DFT results

Crystal  Case  Functional  Remark  Energy relative to Ab Bc stacking [meV per unit cell]  Interlayer separation measured between the facing planes of atoms [angstrom]
a parallel bilayer of BN midway between Ab Bc and Ab Ca stacking  sites lettered from the bottom, anions in capitals  rev-vdW-DF2  not checked against measurements; sensitive to the choice of valence shells  4.18  3.322